Calculated properties

When Hf3Pt2NiAl3 (P-62m) is calculated with MACE-MPA-0 (machine-learned potential), the G_VRH is 55.50 GPa, the Hill Young's modulus EH is 149.5 GPa, the elastic stiffness c11 is 234.4 GPa, the elastic stiffness c12 is 109.0 GPa, the elastic stiffness c13 is 150.8 GPa and the elastic stiffness c33 is 179.4 GPa.
We ran PET-OMAD-S+D3(BJ) (machine-learned potential) on Rb5H3Cl2 (C2/m) and found that its G_VRH is 8.94 GPa, its Hill Young's modulus EH is 22.54 GPa, its Voigt-Reuss-Hill Poisson ratio ν_VRH is 0.260, its speed of sound (longitudinal, polycrystalline) is 3.040 km s⁻¹, its aggregate shear-wave velocity VS is 1.731 km s⁻¹ and its ΘD (elastic) is 188.9 K.
We ran SevenNet-0 (machine-learned potential) on La3Ga3Ge (Imm2) and found that its G_VRH is 16.74 GPa, its Hill Young's modulus EH is 45.72 GPa, its Voigt-Reuss-Hill Poisson ratio ν_VRH is 0.365, its speed of sound (longitudinal, polycrystalline) is 3.547 km s⁻¹, its aggregate shear-wave velocity VS is 1.634 km s⁻¹ and its ΘD (elastic) is 184.0 K.
When HfZrTaTiO8 (P2) is calculated with SevenNet-l3i5 (machine-learned potential), the G_VRH is 38.79 GPa, the Hill Young's modulus EH is 107.6 GPa, the highest Γ-point phonon frequency of the simulation cell is 777.0 cm-1, the Hf2TaTiO8–Zr2TaTiO8 mixing energy (C222 endmembers as reference) is 0.182 meV/atom, the Voigt-Reuss-Hill Poisson ratio ν_VRH is 0.387 and the speed of sound (longitudinal, polycrystalline) is 5.758 km s⁻¹.